An iron-on-carbon substitution in zinc-blende SiC (charge q = 0, off-site relaxation of Fe, quasi-interstitial beside the vacant site) was studied in PBEsol (partly with r2SCAN force constants) + T-matrix (remark: not checked against measurements; from a small supercell, whose images affect the defect strongly; rough, as a distortion around the defect is nearly unstable), where its lowest resonant phonon-scattering frequency (sharp or broad, from the scattering phase shifts) equals 2.5 THz.

A chlorine-on-nitrogen substitution in AlN (q = +2) was studied in HSE06 (partly with r2SCAN force constants) + T-matrix (remark: not checked against measurements; the defect's scattering is probably a little low; a charged defect's resonance can depend on the cell's size), where its lowest resonant phonon-scattering frequency (sharp or broad, from the scattering phase shifts) equals 5.0 THz.